When Heusler AlRu2Ta in Fm-3m (on the lattice of MoRu2Al) is calculated with DFT (PBE), the density of states within about 0.2 eV of the Fermi level is 0.037 states/eV per atom.

When Sb2MnFeO6 in R3 is calculated with PBE+U, the density of states within about 0.2 eV of the Fermi level is 0.321 states/eV per atom, the spin polarisation near the Fermi level is -100 % and the largest spin moment on one atom is 4.077 μB.